First-principles data

rev-vdW-DF2//r2SCAN+rVV10 run on a-Al2O3 slab with 7.2 surface OH per nm², reaction O-H* + BuCHCH2 → O-(BuCHCH2·H)* (BuCHCH2 = 1-hexene), 1.11 nm² periodic slab model (remark: r2SCAN+rVV10 missed its lab check on barriers; one patch of a glass that a learned potential made; the slab has a lower form) finished: activation barrier (from the adsorbed state) = 1.45 eV, transition-state energy (relative to the separated reactants) = 0.76 eV
LAK on r2SCAN geometries run on reduced-density amorphous InGaZnO4 (ρ = 4.75 g cm⁻³), O atom (bonded to 1 In and 2 Zn; 2.72 Å from the defect) at an O vacancy holding one H (charge +1; as H on metal; the missing O was bonded to 2 Ga and 1 Zn; nearest metals Zn at 2.0 Å, Ga at 2.5 Å, Ga at 3.3 Å, In at 3.6 Å and In at 3.7 Å) (remark: such values missed their lab check; a learned potential made the glass; includes a lasting rearrangement of the glass) finished: quadrupole coupling C_Q of ¹⁷O = 4.88 MHz
transition-state theory on optB88-vdW//r2SCAN+rVV10 run on dehydrated surface of amorphous SiO2 bearing strained, exposed Si centers and 1.4 free OH groups per square nanometer, tetrakis(dimethylamido)hafnium adsorbed on a full inhibitor layer of butanethiol (bound by BuSH → C4H9S* + H*; 0.7 per nm²), 1.45 nm² slab cell, gas phase at 10 Pa (remark: not checked against measurements; one patch of a glass that a learned potential made; the slab has a lower form; with estimated vibrations) finished: log10 of the equilibrium fractional coverage by the intact molecule, ignoring reactions (250 °C) = -0.7
HSE06-D3(BJ)//r2SCAN+rVV10 run on amorphous Si3N4 with 4.3 NH2 and 4.3 NH per nm², carrying the product of N-H* + Ru(EtCp)(dmpd) → N-Ru(EtCp)* + Hdmpd, reaction Ru(EtCp)* + H2 → RuH* + EtCpH, 1.16 nm² periodic slab model (remark: not checked against measurements; its edge-sharing tetrahedra may be unusually reactive; one patch of a glass that a learned potential made; the precursor's own reaction is doubtful; the reference surface relaxed to a lower form; the slab has a lower form; the surface rearranged as it relaxed) finished: reaction energy (from the separated reactants to the adsorbed products) = 0.52 eV, reaction energy (from the separated reactants to the separated products) = 2.94 eV, desorption energy of the gaseous product = 2.42 eV
r2SCAN+rVV10 run on pristine Ir(111), C atom (in C9H15Pt; bonded to H, 2 C and Pt, and to Ir of the surface; one of 2 alike) of the adsorbed product of the step Pt(MeCp)Me3 → C9H15Pt* + H* (Pt(MeCp)Me3 dissociates at a C-H bond of the ring's methyl), adsorption density 0.98 nm⁻² (remark: the product may have lower forms) finished: bond length C-H = 1.08 Å, shortest bond length C-C = 1.46 Å, longest bond length C-C = 1.47 Å, bond length C-Pt = 2.50 Å, bond length C-Ir (to the surface) = 2.29 Å, height above the adsorbate-free surface's top heavy atom = 2.3 Å
r²SCAN run on amorphous In-Ga-Zn oxide (In:Ga:Zn = 10:1:1), In atom (bonded to 4 O and 1 H; to 5 O without the defect; 1.93 Å from the defect) at an O vacancy holding one H (charge +1; as H on metal; the missing O was bonded to 3 In; nearest metals In at 1.9 Å, In at 2.2 Å, In at 2.8 Å, In at 3.3 Å and In at 3.6 Å) (remark: not checked against measurements; a learned potential made the glass; without the cell's charged background, about 0.2 eV higher per unit of positive charge; with the core hole its sign may differ) finished: initial-state In 1s binding-energy shift (relative to its element's mean in the defect-free film) = 0.33 eV, initial-state In 1s binding-energy shift (relative to the same atom without the defect) = 0.60 eV
transition-state theory on optB88-vdW//r2SCAN+rVV10 run on a-HfO2 slab with 6.7 surface OH per nm², reaction O-H* + HfCp2Me2 → O-Hf(C5H5)Me2* + CpH (HfCp2Me2 = bis(cyclopentadienyl)dimethylhafnium) at a full inhibitor layer of butanethiol (bound by BuSH + OH* → C4H9S* + H2O; 3.3 per nm²), 1.19 nm² slab cell, gas phase at 10 Pa (remark: not checked against measurements; a surface atom is drawn up, over an unknown barrier; an unconfirmed saddle; one patch of a glass that a learned potential made; with estimated vibrations) finished: log10 of the rate constant of the reaction from the adsorbed state in s⁻¹ (250 °C) = -14.2
optB88-vdW//r2SCAN+rVV10 run on bare Mo(110), reaction C3H10NSi* + H2 → C3H11NSi + H* at a full inhibitor layer of hexamethyldisilazane (bound by SiMe3(NHSiMe3) → SiC3H10N* + SiC3H9*; 1.3 per nm²), 1.54 nm² cell (remark: r2SCAN+rVV10 missed its lab check on layers' densities and losses; a barrierless path may exist; a higher saddle may lie on the way) finished: transition-state energy (relative to the separated reactants) = 0.41 eV, largest barrier from a minimum on the path itself = 1.83 eV
r2SCAN+rVV10 run on Si(100)-(2×1), with one NH2 and one H on each dimer, and every NH2 on the same side of the row, band of the symmetric N-H stretch of NH2 bonded to Si (4 modes per cell) at the reacting site before the step N-H* + HfCl4 → N-HfCl3* + HCl, 1.2 nm² cell (remark: not checked against measurements; this method's intensities are noisy on Si and Ge, and weak ones by twofold or more) finished: infrared intensity (per cell, field normal to the surface) = 19 km/mol
r2SCAN+rVV10 on rescaled rev-vdW-DF2 geometries run on one Ta atom filling a monovacancy 3.0 Å beneath the Ru(10-10) surface (remark: the same calculation in rev-vdW-DF2 missed its lab check on pure metals) finished: substitution energy (Ta taken from solid Ta, Ru returned to solid Ru) = -1.05 eV, segregation energy (from the like site 4.6 Å deep, negative if this site is favored) = -0.26 eV
ωB97M-V/C-PCM//B3LYP-D4 run on the aqueous reaction H2O + GeH(GeH3)2(SiH3) → GeH4 + GeH(OH)(GeH3)(SiH3), undissociated molecules at 1 mol/L in pure water, no explicit solvent (remark: checked against only a few measurements) finished: Gibbs energy of reaction at 25 °C = 18.3 kJ/mol
r2SCAN+rVV10 run on tetragonal (P42/nmc) HfO2 with Fe on 18.8% of the cation sites and compensating vacancies on 4.69% of the O sites, stress-free, one quasi-random Hf26Fe6O61 cell (remark: this method missed its lab check; the tetragonal cell is distorted, and is tetragonal only on average) finished: mean static permittivity (at fixed strain) = 29.0, lowest principal static permittivity (at fixed strain) = 22.4, middle principal static permittivity (at fixed strain) = 29.3, highest principal static permittivity (at fixed strain) = 35.3
GGA-PBEsol run on moly disilicide, step edge parallel to [3-31] between (110) terraces, C11b structure, unreconstructed, one layer high, from the vicinal (5 4 -3) surface with terraces 10.2 Å wide, for the Mo atom with 9 neighbours within 3.13 Å finished: outward displacement from the bulk site (normal to the vicinal surface) = -0.02 Å, mean change in its bond lengths from the bulk = -0.5 %, centre of its occupied d states (relative to the Fermi level) = -2.56 eV
transition-state theory on r2SCAN+rVV10 (no better than guessing on published processes) run on uncovered Co(0001) compared with a SiOCH surrogate, methylated amorphous SiO2 carrying 2.8 Si-bound CH3 and 1.4 OH per nm², initial uptake of tricarbonyl(2,3-dimethylbutadiene)ruthenium with no inhibitor, precursor pressure of 10 Pa (remark: this method missed its lab check on sticking probabilities; first steps on ideal surfaces, not a film's selectivity; one patch of a glass that a learned potential made; the limits are for a further step that takes 1 s or no time; the slab may have a lower form; this approach missed its lab check on selectivity; uptake on Co(0001) may be too high; uptake on SiOCH may be too low) finished: lower limit of log10 of the uptake rate on Co(0001) over that on SiOCH (250 °C) = 12.0, lower limit of log10 of the uptake rate on Co(0001) over that on SiOCH (350 °C) = 11.1, upper limit of log10 of the uptake rate on Co(0001) over that on SiOCH (250 °C) = 13.6, upper limit of log10 of the uptake rate on Co(0001) over that on SiOCH (350 °C) = 13.7
PBEsol on HSE06 geometries run on 4H-carborundum, Ni_i center, 4H polytype, charge +2, spin 1, about C3v symmetry, nucleus: Si with 4 C at 1.87 to 1.93 Å, 3.78 Å from the atom with the most spin, mean of 3 alike (remark: the isotropic part lacks core polarization) finished: isotropic ²⁹Si hyperfine coupling a = -5.55 MHz, axial ²⁹Si hyperfine coupling b (A∥ = a + 2b) = -1.03 MHz
r2SCAN+rVV10 run on (001)-oriented SrRuO3/P4mm-BaTiO3/SrRuO3 heterostructure with SrO-terminated electrodes under short-circuit boundary conditions, 17 cation planes thick, ending in TiO2, cubic perovskite SrRuO3 strained to fit the film, abrupt single-domain model, with Al in place of all the outermost cations at its top interface, polarized toward the top interface, reached by spontaneous reversal from the opposite polarity, at the interface that the polarization points away from (remark: not checked against measurements) finished: areal density of contacts from the film's Ti to the electrode's O = 6.4 per nm², shortest length of contacts from the film's Ti to the electrode's O = 2.03 Å, mean length of contacts from the film's Ti to the electrode's O = 2.03 Å, areal density of contacts from the film's O to the electrode's Sr = 25.4 per nm², shortest length of contacts from the film's O to the electrode's Sr = 2.66 Å, mean length of contacts from the film's O to the electrode's Sr = 2.66 Å
r2SCAN+rVV10 with PBEsol's Born charges and ε∞ run on rutile TiO2 with 2 Ti replaced by Al and 1 oxygen vacancy in a supercell of 16 formula units, most stable configuration found, (001)-oriented film, +2% in-plane biaxial strain, Cm symmetry, axes of the ideal rutile cell, a ≤ b, monodomain, fixed strain, 0 K (remark: this method missed its lab check; the rutile cell can't hold a distortion that may lower it; a very soft mode makes the permittivity uncertain normal to the film; the cell is polar, so this may be a frozen ferroelectric's response; undoped rutile TiO2 comes out much too soft) finished: lowest principal static permittivity = 87.1, middle principal static permittivity = 111, highest principal static permittivity = 550
LAK on r2SCAN geometries run on amorphous InGaZnO_x (In/Ga/Zn molar ratio 5/1/6), O atom (bonded to 2 In and 1 Ga; 3.86 Å from the defect) at an O vacancy holding one H (charge -1; as H on metal; the missing O was bonded to 1 In, 1 Ga and 1 Zn; nearest metals Ga at 1.8 Å, Zn at 2.1 Å, In at 2.7 Å, In at 3.0 Å and Zn at 3.0 Å) (remark: such values missed their lab check; a learned potential made the glass; it may ionize in a larger cell; metals trap two of the electrons, and in HSE06 such forms are almost never as stable as charge +1; includes a lasting rearrangement of the glass) finished: quadrupole coupling C_Q of ¹⁷O = 4.39 MHz
r²SCAN run on amorphous InGaZnO_x (In/Ga/Zn molar ratio 1/4/1), O atom (bonded to 3 Ga at 1.81 to 1.94 Å), defect-free quenched configuration #2 (remark: such values missed their lab check; a learned potential made the glass) finished: quadrupole coupling C_Q of ¹⁷O = 3.64 MHz, field-gradient asymmetry η = 0.38
r²SCAN run on CuCo2S4 [Fd-3m], r2SCAN structure finished: ballistic conductance per area (across the (001) plane) = 0.359 ×10¹⁵ S/m², ballistic conductance per area (across the (110) plane) = 0.373 ×10¹⁵ S/m², ballistic conductance per area (across the (111) plane) = 0.373 ×10¹⁵ S/m²
TASK on r2SCAN+rVV10 geometries run on 2H-WS2 (space group P63/mmc) with Nb replacing 4.17% of the W atoms (7.7×10²⁰ cm⁻³), bulk layered host at its undoped r2SCAN+rVV10 lattice constants, regularly spaced neutral dopants, without spin-orbit effects (remark: not checked against measurements) finished: Fermi level below the valence band edge (undoped host with as many holes in jellium) = 0.440 eV
transition-state theory on rev-vdW-DF2//r2SCAN+rVV10 run on bare W(110) surface, reaction HfCp(OMe)3 → C8H13HfO3* + H* (by C-H scission; HfCp(OMe)3 = (cyclopentadienyl)trimethoxohafnium) at a full inhibitor layer of (dimethylamino)trimethylsilane (bound by SiMe3(NMe2) → SiC5H14N* + ½ H2; 2.0 per nm²), 1.48 nm² slab cell, gas phase at 10 Pa (remark: not checked against measurements; the inhibitors move aside, over an unknown barrier; with estimated vibrations) finished: Arrhenius activation energy of the reaction from the adsorbed state (250 °C) = 0.83 eV, log10 of the rate constant of the reaction from the adsorbed state in s⁻¹ (250 °C) = -0.9, log10 of the reverse rate constant in s⁻¹ (250 °C) = 1.3, log10 of the reaction probability per collision (250 °C) = -14.6
GGA-PBEsol run on (10-10) surface of AlN with one NH2 group bonded to each outermost aluminum and one hydrogen atom to each outermost nitrogen, band of the rock of CH3 bonded to N (the highest in wavenumber of 3 such; 3 modes per cell) at the reacting site after the step N-H* + Hf(NMe2)4 → N-Hf(NMe2)3* + HNMe2, slab model with a cell area of 0.9 nm² (remark: not checked against measurements; the product may have lower forms; rough, from few k-points) finished: infrared intensity (per cell, summed over both in-plane directions) = 170 km/mol